Formula, Symmetry, System, Theory, Remark, Isotropic ²⁹Si hyperfine coupling a [MHz], Axial ²⁹Si hyperfine coupling b (A∥ = a + 2b) [MHz]
4H-SiC, P63mc, "Os on Si's site, 4H polytype, charge +1, spin 1/2, on the quasi-cubic site of Si, about Cs symmetry, nucleus: Si with 4 C at 1.87 to 1.91 Å, 3.09 Å from the atom with the most spin, mean of 2 alike", HSE06, the isotropic part lacks core polarization, -34.4, -3.94